Computed values

ωB97M-V//r2SCAN+rVV10 with a CCSD(T) cluster correction run on hydroxylated (0001) surface of α-quartz SiO₂ with 9.7 geminal silanol groups nm⁻², etch step (*O)2Si(OH)2 + HF(g) + NH3(g) → (*O)SiF(OH)2 + *OH + NH3(g) (HF breaking the Si-O back bond, with NH3 as the proton's relay), 1.44 nm² cell (remark: not checked against measurements) finished: co-adsorption energy of both molecules before reaction (negative if bound) = -1.00 eV, reaction energy (from the separated reactants to the separated products) = 0.54 eV, reaction energy (from the separated reactants to the adsorbed products, before desorption) = -0.03 eV
ωB97M-V//r2SCAN+rVV10 with a CCSD(T) cluster correction run on β-Si₃N₄(0001) with 6.0 surface NH₂ and 6.0 surface NH species per square nanometre, reaction N-SiH3* + NH3 + NH3 → N-SiH2(NH2)* + H2 + NH3 (co-reactant's ligand exchange; following N-H* + SiH3(NiPr2) → N-SiH3* + HNiPr2; the grafted Si is bonded to one NH of the surface), 1.50 nm² cell (remark: not checked against measurements) finished: co-adsorption energy of both molecules before reaction (negative if bound) = -0.67 eV, reaction energy (from the separated reactants to the separated products) = -0.49 eV, reaction energy (from the separated reactants to the adsorbed products, before desorption) = -0.89 eV, desorption energy of both gaseous products = 0.40 eV
rev-vdW-DF2//r2SCAN+rVV10 run on Si(111) with a single hydrogen atom chemisorbed on each first-layer silicon atom, etch step (*Si)SiHCl2 + HF(g) + H2O(g) → *SiH + H2O(g) + SiHCl2F(g) (HF breaking the last Si-Si back bond, with H2O as the proton's relay), 1.15 nm² cell (remark: not checked against measurements) finished: co-adsorption energy of both molecules before reaction (negative if bound) = -0.77 eV, reaction energy (from the separated reactants to the separated products) = -0.94 eV, reaction energy (from the separated reactants to the adsorbed products, before desorption) = -1.38 eV, desorption energy of both gaseous products = 0.44 eV